stannite Cu2CdSnS4, bismuth atom occupying a cadmium lattice site, 1 in 4
functional: HSE
theoretical widest gap near the Fermi level: 1.048 eV
theoretical gap between filled and empty levels: 0.000 eV
expt.: undoped Cu2CdSnS4 (tetragonal, I-42m): band gap 1.38 eV

SrCaCr2O8 (space group I-4m2), neutral F interstitial, 36-atom cell
functional: DD-r²SCANH
theoretical widest gap near the Fermi level: 4.252 eV
theoretical gap between filled and empty levels: 4.252 eV
net spin moment of the cell: 1 μB
largest spin moment on one atom: 0.635 μB

BaAg2SnS3Se (space group P1)
functional: r²SCAN+rVV10
theoretical widest gap near the Fermi level: 0.700 eV
theoretical gap between filled and empty levels: 0.700 eV

Ga3Se2S (space group P3m1), Te substituting for Se (site 4 of 4), 1 in 12
functional: DFT-LDA
theoretical widest gap near the Fermi level: 0.739 eV
theoretical gap between filled and empty levels: 0.739 eV

Mo2SeTe3 (space group P2/m)
functional: TPSSh
theoretical widest gap near the Fermi level: 1.073 eV
theoretical gap between filled and empty levels: 1.073 eV

Mo4 S3 Se2 Te3 (space group Pm, monoclinic)
functional: r²SCAN+rVV10
theoretical widest gap near the Fermi level: 0.800 eV
theoretical gap between filled and empty levels: 0.800 eV

PbFe2P4O14 (space group P-1), N substituting for O (site 1 of 7), 1 in 28
functional: HSE
remark: not the ground state
theoretical widest gap near the Fermi level: 2.409 eV
theoretical gap between filled and empty levels: 2.409 eV
net spin moment of the cell: 19 μB
largest spin moment on one atom: 4.313 μB

In2AlAs3 (space group C2), Hg substituting for In (site 3 of 3), 8.33% Hg
functional: GGA-PBEsol
theoretical widest gap near the Fermi level: 0.208 eV
theoretical gap between filled and empty levels: 0.000 eV